Simulation summary

Calculations on the homogeneous gas-phase protolytic reaction between Al(C2H5)2(CH3O) and CH3OH producing Al(C2H5)(CH3O)2 and C2H6 with r2SCAN-D4//ωB97X-D3(BJ) (remark: the same calculation in ωB97M-V missed its lab check on activation energies) yield an activation enthalpy at 298 K relative to the separated reactants on the singlet surface of -36.9 kJ/mol.
Calculations on the exchange reaction RuH(O)F3(g) + BH3(g) → RuH2(O)F2(g) + BH2F(g) with PBE0-D3(BJ)//ωB97X-D3(BJ) (remark: not checked against measurements; a species has a lower, rearranged form) yield an activation enthalpy at 298 K relative to the separated reactants on the singlet surface of -12.6 kJ/mol.
Calculations on the gas-phase abstraction SiH(N(CH3)2)3 + CH3 → Si(N(CH3)2)3 + CH4 with r2SCAN-D4//ωB97X-D3(BJ) (remark: the same calculation in ωB97M-V missed its lab check on activation energies) yield a 298 K activation enthalpy for the doublet channel measured from the separated-reactant asymptote of 22.2 kJ/mol.
Calculations on the homogeneous gas-phase protolytic reaction between SiClI3 and HI producing SiI4 and HCl with PW6B95-D3(BJ)//ωB97X-D3(BJ) (remark: the same calculation in ωB97M-V missed its lab check on activation energies) yield an activation enthalpy at 298 K relative to the separated reactants on the singlet surface of 162.3 kJ/mol.